crystal, symmetry, method, electron occupation of the 3d subshell per vanadium atom, electron occupation of the 3d subshell per cobalt atom, barycentre of the filled part of the Co 3d band referenced to the Fermi energy [eV], electron occupation of the 3p subshell per silicon atom, barycentre of the filled part of the Si 3p band referenced to the Fermi energy [eV]
VCoSi, P2_1/m, r²SCAN, 4.0, 8.0, -2.14, 3.1, -4.00